Simulation summary

AlCuRuPt in P4_2/mmc, tetragonal, on the lattice of PtAgCuAl by DFT (PBEsol) -> density of states within about 0.2 eV of the Fermi level 1.255 states/eV per atom
Al2TiSi in Cmcm, orthorhombic by DFT (r2SCAN) -> density of states within about 0.2 eV of the Fermi level 0.289 states/eV per atom
Ni3MnS4 in P-43m, cubic, -2.25% biaxial strain in the (110) plane, other dimensions held by DFT (r2SCAN) -> density of states within about 0.2 eV of the Fermi level 0.561 states/eV per atom, energy relative to the unstrained cell 9.591 meV/atom, mean in-plane stress, positive in tension -4.264 GPa
RuO2 in P4_2/mnm, tetragonal, +3% biaxial strain in the (110) plane by optB88-vdW -> density of states within about 0.2 eV of the Fermi level 0.611 states/eV per atom
Sn3Se4TeS in Cm, monoclinic, on the lattice of Pt3Se4TeS by optB88-vdW -> density of states within about 0.2 eV of the Fermi level 0.285 states/eV per atom
TiNiCo4 in F-43m by DFT (r2SCAN) (remark: doubtful) -> density of states within about 0.2 eV of the Fermi level 1.115 states/eV per atom, spin polarisation near the Fermi level -63.23 %, largest spin moment on one atom 1.798 μB
GaSnO2 in R-3m by SOGGA -> density of states within about 0.2 eV of the Fermi level 0.104 states/eV per atom
ZrLu3 in Pm-3m, cubic by DFT (r2SCAN) -> density of states within about 0.2 eV of the Fermi level 1.460 states/eV per atom, Drude plasma energy (mean over directions) 2.980 eV, resistivity times mean free path, ρλ (mean over directions) 13.55 10⁻¹⁶ Ω m²
AuRhCa2N in P4/mmm, tetragonal by DFT (LDA) -> density of states within about 0.2 eV of the Fermi level 0.373 states/eV per atom
Hf2CSb in R-3m, rhombohedral, on the lattice of Ti2CSb by DFT (r2SCAN) -> density of states within about 0.2 eV of the Fermi level 0.474 states/eV per atom, mean Fermi velocity 5.715 10⁵ m/s, Drude plasma energy (mean over directions) 5.565 eV, Drude plasma energy (in the basal plane) 6.199 eV, Drude plasma energy (along c) 4.004 eV, resistivity times mean free path, ρλ (mean over directions) 10.35 10⁻¹⁶ Ω m²
PdTe5 in P2/m, monoclinic, +1.8% shear strain between [100] and [010] by hybrid DFT (HSE06) -> density of states within about 0.2 eV of the Fermi level 0.287 states/eV per atom, energy relative to the unstrained cell 1.015 meV/atom, shear stress 0.482 GPa
V4AlMo3 in Fmmm by HISS -> density of states within about 0.2 eV of the Fermi level 0.437 states/eV per atom